Computed values

[hybrid DFT (HSE06)] wurtzite gallium(III) nitride, nickel interstitial, charge +1, spin 1/2, about Cs symmetry, nucleus: Ga with 4 N at 1.90 to 2.10 Å and 1 Ni at 2.31 Å, 2.31 Å from the atom with the most spin, mean of 2 alike (remark: the isotropic part lacks core polarization): isotropic hf interaction constant a of ⁶⁹Ga = -33.9 MHz, b(⁶⁹Ga) (axial hf term, A∥ = a + 2b) = 2.95 MHz
[hybrid DFT (HSE06)] beta-gallia, gallium-site vacancy neighboring a titanium dopant on a gallium site, charge 0, spin 1, on the Ga site with 4 O at a mean 1.84 Å and the Ga site with 4 O at a mean 1.84 Å, about C2h symmetry, nucleus: Ga with 4 O at 1.83 to 1.88 Å, 3.25 Å from the atom with the most spin, mean of 4 alike (remark: the isotropic part lacks core polarization): isotropic hf interaction constant a of ⁶⁹Ga = -1.54 MHz, b(⁶⁹Ga) (axial hf term, A∥ = a + 2b) = 0.20 MHz
[r2SCAN on HSE06 geometries] InGaZnO4 (P2/m), Mn on Ga's site, Ga and Zn ordered in rows, charge +1, spin 3/2, about Cs symmetry, nucleus: Ga with 5 O at 1.86 to 2.17 Å, 3.36 Å from the atom with the most spin, mean of 2 alike (remark: the isotropic part lacks core polarization; in a test radical the isotropic part was over 25% off the all-electron value): isotropic hf interaction constant a of ⁶⁹Ga = 27.8 MHz, b(⁶⁹Ga) (axial hf term, A∥ = a + 2b) = 1.42 MHz
[PBEsol on HSE06 geometries] ZB gallium(III) arsenide, gallium-site vacancy neighboring a nitrogen dopant on an arsenic site, charge -2, spin 1/2, about C1 symmetry, nucleus: Ga with 4 As at 2.44 to 2.47 Å, 2.44 Å from the atom with the most spin (remark: the isotropic part lacks core polarization): isotropic hf interaction constant a of ⁶⁹Ga = -13.3 MHz, b(⁶⁹Ga) (axial hf term, A∥ = a + 2b) = 1.92 MHz